DFT results

BaSrTiPbO6 (Pmm2, orthorhombic), +2.4% biaxial strain in the (001) plane by HSEsol → theoretical smallest direct gap 2.733 eV
Li2Ca2Mg2O5 (P-3m1, trigonal) by HSE06@PBE → theoretical smallest direct gap 6.048 eV
phenacite-type germanium nitride, +1% uniaxial strain along [0001] by PBE → theoretical smallest direct gap 1.831 eV
CdBiS2Cl (Pnma) by HSE06@PBE → theoretical smallest direct gap 2.893 eV